DFT results

Within HSE06 hybrid DFT, YSiO3F (space group #190) is found to have a theoretical direct band gap of 7.34 eV and a theoretical band gap including spin-orbit coupling of 7.23 eV. AcZrO2N (space group Pc) was studied in r2SCAN meta-GGA, where its bulk modulus B equals 171 GPa. LaIr2InN (space group Cmcm) was studied in r2SCAN meta-GGA, where its D_calc equals 11.67 g cm⁻³, its formation energy with respect to competing phases equals 199 meV atom⁻¹, its cohesive energy (E_coh) equals 5.58 eV/atom and its electronic density of states at the Fermi level N(EF) equals 0.37 per eV per atom. Within r2SCAN+rVV10, Ag3Sn2Si3P6 (space group #217) is found to have a D_calc of 4.96 g cm⁻³, a formation energy with respect to competing phases of -57 meV atom⁻¹ and a cohesive energy (E_coh) of 3.90 eV/atom. A (111) slab of PdHf4Zr3O16 (space group #1) was studied in r2SCAN meta-GGA (remark: may be polar), where its specific surface energy equals 1.29 J/m2. Within r2SCAN meta-GGA, CsYTe2 (space group #166) is found to have an E_form of -1.67 eV/atom. Within HSE06 hybrid DFT, La2Se2S (space group #62) is found to have a theoretical direct band gap of 1.10 eV and a theoretical band gap including spin-orbit coupling of 1.06 eV. Na2Li2Sr2CaSi2N6 (space group #8) was studied in HSEsol, where its E_form equals -0.87 eV/atom.